Calculated properties

When Na2Be4(B2O5)(BO3)2 (P1, No. 1) is calculated with HSE06, the lattice constant b is 12.827 Å, the lattice constant c is 15.245 Å, the cell angle α is 89.94 degrees, the cell angle β is 89.98 degrees and the cell angle γ is 69.77 degrees.
When hP12-WB2 (P63/mmc) is calculated with LDA, the lattice constant a is 2.981 Å and the lattice constant c is 13.868 Å. Experiment gives it a = 2.985, c = 13.878 Å (W2B5 type, arc-melted, X-ray powder diffraction).